Computed values

* amorphous multicomponent oxide with In, Ga and Zn cations in a mole ratio of 3:1:1, In atom (bonded to 5 O; 3.67 Å from the defect) at an O vacancy with one H 2.8 Å away (charge -1; as H on metal; the missing O was bonded to 3 In; the metals nearest to the vacant site are In at 1.6 Å, In at 1.8 Å, In at 2.3 Å, In at 3.2 Å and Ga at 3.6 Å): r²SCAN (remark: not checked against measurements; a learned potential made the glass; it may ionize in a larger cell; metals trap two of the electrons, and in HSE06 such forms are almost never as stable as charge +1; without the cell's charged background, about 0.2 eV higher per unit of positive charge; with the core hole its sign may differ) initial-state In 1s binding-energy shift (relative to its element's mean in the defect-free film) 0.11 eV, initial-state In 1s binding-energy shift (relative to the same atom without the defect) -0.07 eV